Calculations on Si(nPr)Cl3 adsorbed on W(110), with half a layer of O in threefold hollows (2×1) (coverage 0.88 per nm², reacted: split into SiC3H7Cl2 (on O) and Cl (on W), 1 Si-Cl bond opened) with r²SCAN+rVV10 (remark: not checked against measurements; other products may be lower) yield a reactive adsorption energy from the gas (negative if exothermic) of -1.91 eV.
Calculations on a surface N atom (bonded to 5 Ti, and to Si of the adsorbate; 0.3 Å above the adsorbate-free surface's top heavy atom) beside intact adsorbed SiCl4 on clean TiN(100) surface (at a coverage of 0.86/nm²) with PBEsol ΔSCF on r²SCAN+rVV10 geometries (remark: its lab check passed, but had no case like this; at best metastable, as a reacted form is lower) yield a core-level N 1s binding energy (from the Fermi level, calibrated to one measured line) of 397.78 eV and a core-level N 1s binding-energy shift (relative to the substrate's own line) of 0.35 eV.